antiparallel CdI2-type ZnI2 bilayer, AbC AcB → AbC BaC interlayer sliding, stacking listed bottom to top, anions in uppercase
functional: r2SCAN+rVV10
remark: not checked against measurements; rough, as the fitted sliding curve is poor
sliding energy barrier: 13.86 meV per unit cell
sliding energy barrier per unit area: 0.983 meV/Å²

bilayer MoSSe along the AbA BcB → AbA CaC sliding path (bottom layer Se-Mo-S, top layer S-Mo-Se, read upward), at 2 GPa vertical pressure, sites listed from the bottom up, capitals for anions
functional: rev-vdW-DF2
remark: not checked against measurements; sensitive to the choice of valence shells
sliding energy barrier: 30.10 meV per unit cell
sliding energy barrier per unit area: 3.336 meV/Å²
maximum interlayer shear stress: 901 MPa

bilayer SnS2 in antiparallel alignment as it slides from the AbC AcB to the AbC BaC configuration, at 2 GPa vertical pressure, sites listed from the bottom up, capitals for anions
functional: optB86b-vdW
remark: not checked against measurements; this method probably binds layers somewhat too strongly
sliding energy barrier: 38.61 meV per unit cell
sliding energy barrier per unit area: 3.311 meV/Å²